W4MoN5 (space group P-6m2), -1.5% biaxial strain in the (11-20) plane, other dimensions held / DFT-r2SCAN / density of states within about 0.2 eV of the Fermi level 0.504 states/eV per atom / energy relative to the unstrained cell 14.89 meV/atom / mean in-plane stress, positive in tension -15.61 GPa
Al5Ni2Ta (space group #139) / DFT-r2SCAN / density of states within about 0.2 eV of the Fermi level 0.263 states/eV per atom / shear modulus (Hill average) 97.72 GPa / Young's modulus (Hill average) 242.0 GPa / elastic constant C11 283.0 GPa / elastic constant C12 71.40 GPa / elastic constant C13 108.2 GPa
WRh3 (space group I4/mmm) / DFT-HSE06 / density of states within about 0.2 eV of the Fermi level 0.435 states/eV per atom / shear modulus (Hill average) 172.2 GPa / Young's modulus (Hill average) 438.9 GPa / energy relative to the P63/mmc structure 30.15 meV/atom / Poisson's ratio (Hill average) 0.275 / longitudinal speed of sound in a polycrystal 6.134 km/s
As2La2Ni2SiSn (space group #99), -0.5% equibiaxial strain in (001) / DFT (LDA) / density of states within about 0.2 eV of the Fermi level 0.606 states/eV per atom
AlFe2V (space group #123) / DFT-r2SCAN / density of states within about 0.2 eV of the Fermi level 0.359 states/eV per atom / mean Fermi velocity 2.078 10⁵ m/s
Co4PtTi (space group #216) / OFR2 (remark: doubtful) / density of states within about 0.2 eV of the Fermi level 1.377 states/eV per atom / spin polarisation near the Fermi level -72.16 % / largest spin moment on one atom 1.534 μB
Ti3Se2Te4 (space group P-3m1) / rVV10 / density of states within about 0.2 eV of the Fermi level 0.506 states/eV per atom / shear modulus (Hill average) 20.73 GPa / Young's modulus (Hill average) 52.11 GPa / elastic constant C11 85.07 GPa / elastic constant C12 23.23 GPa / elastic constant C13 18.77 GPa
GaSn (space group #187) / DFT-HSE06 / density of states within about 0.2 eV of the Fermi level 0.416 states/eV per atom
In6GaBi (space group P4/mmm), +3% biaxial strain in the (100) plane, other dimensions held / DFT-PBEsol / density of states within about 0.2 eV of the Fermi level 0.473 states/eV per atom / mean in-plane stress, positive in tension 2.444 GPa
Cu2InGa4 (space group C2/m), -3% biaxial strain in the (100) plane / DFT-PBEsol / density of states within about 0.2 eV of the Fermi level 0.335 states/eV per atom / mean in-plane stress, positive in tension -3.447 GPa
BaCoGa6 (space group #123) / DFT-r2SCAN / density of states within about 0.2 eV of the Fermi level 0.433 states/eV per atom
AlCo5NbPt (space group #38) / DFT-PBEsol / density of states within about 0.2 eV of the Fermi level 1.211 states/eV per atom / spin polarisation near the Fermi level -52.54 % / largest spin moment on one atom 1.101 μB / magnetocrystalline anisotropy (positive for an easy axis) 0.131 meV/atom / magnetocrystalline anisotropy per volume (positive for an easy axis) 1.747 MJ/m³ / orbital moment of the most magnetic element 0.047 μB
fluorite-type AuIn2, +3% equibiaxial strain in (110) / DFT (LDA) / density of states within about 0.2 eV of the Fermi level 0.344 states/eV per atom / mean Fermi velocity 11.24 10⁵ m/s / energy relative to the unstrained cell 12.15 meV/atom / mean in-plane stress, positive in tension 2.851 GPa
Ti4FeAl5 (space group P4/mmm) / MN15-L / density of states within about 0.2 eV of the Fermi level 0.717 states/eV per atom
Br6In2Nb (space group #12) / LAK / density of states within about 0.2 eV of the Fermi level 1.034 states/eV per atom
AlGaHf2Rh2 (space group #187), with the lattice vectors of Ti2Rh2GaAl / optPBE-vdW / density of states within about 0.2 eV of the Fermi level 0.492 states/eV per atom
Co2NiZr2 (space group #71), -1.6% equibiaxial strain in (001) / TM / density of states within about 0.2 eV of the Fermi level 1.124 states/eV per atom
CaPdNiGa2 (space group I-4m2), at 2.5 GPa / BLYP / density of states within about 0.2 eV of the Fermi level 0.543 states/eV per atom
AuBa2O6W (space group #12) / DFT-PBEsol / density of states within about 0.2 eV of the Fermi level 0.240 states/eV per atom
CFe6Si2 (space group #189), nonmagnetic calculation / r²SCAN+rVV10 / density of states within about 0.2 eV of the Fermi level 1.369 states/eV per atom
Ga2Ni2Sr (space group #70) / DFT-PBEsol / density of states within about 0.2 eV of the Fermi level 0.588 states/eV per atom / energy relative to the I4/mmm structure -16.42 meV/atom
KPtF3 (space group Pm-3m) / DFT-PBEsol / density of states within about 0.2 eV of the Fermi level 0.255 states/eV per atom / shear modulus (Hill average) 12.01 GPa / Young's modulus (Hill average) 34.37 GPa / elastic constant C11 135.3 GPa / elastic constant C12 57.31 GPa / elastic constant C44 3.89 GPa
Al5NbTa2 (space group #139) / TM / density of states within about 0.2 eV of the Fermi level 0.356 states/eV per atom
GePSb2Sc4 (space group #164) / HISS / density of states within about 0.2 eV of the Fermi level 0.255 states/eV per atom
GaMn4Zn (space group #65) / DFT-PBEsol / density of states within about 0.2 eV of the Fermi level 0.879 states/eV per atom
In7Te (space group Fm-3m), +1.5% uniaxial strain along [110] / DFT (LDA) (remark: doubtful: the k-mesh, or the interpolation on it, may be too coarse) / density of states within about 0.2 eV of the Fermi level 0.391 states/eV per atom
indium trihydride (space group #167), at a pressure of 10 GPa / AM05 / density of states within about 0.2 eV of the Fermi level 0.053 states/eV per atom
rock-salt vanadium nitride, at a pressure of 12 GPa / rSCAN / density of states within about 0.2 eV of the Fermi level 0.764 states/eV per atom / mean Fermi velocity 4.679 10⁵ m/s
HfTi5C4 (space group P3m1), at 12 GPa / rev-vdW-DF2 / density of states within about 0.2 eV of the Fermi level 0.338 states/eV per atom
C2HfV2 (space group #166), +3% axial strain in the [11-20] direction / MVS / density of states within about 0.2 eV of the Fermi level 0.403 states/eV per atom
La3B2C2N2 (space group C2/m), +1% biaxial strain in the (100) plane / DFT-r2SCAN / density of states within about 0.2 eV of the Fermi level 0.228 states/eV per atom / energy relative to the unstrained cell 1.755 meV/atom / mean in-plane stress, positive in tension 1.883 GPa
CuPd8 (space group #139) / AM05 / density of states within about 0.2 eV of the Fermi level 1.709 states/eV per atom